At the ωB97M-V//r2SCAN+rVV10 with a CCSD(T) cluster correction level, the reaction O-H* + O-POCl2* → (O)2POCl* + HCl (later ligand exchange; following O-H* + POCl3 → O-POCl2* + HCl; the grafted P is bonded to one O of the surface) on amorphous SiO2 with 4.1 OH/nm² (1.45 nm² cell) (remark: r2SCAN+rVV10 missed its lab check on barriers; one patch of a glass that a learned potential made) shows a forward reaction barrier, Ea,fwd of 2.12 eV and an Eb,rev referenced to the adsorbed products of 2.21 eV.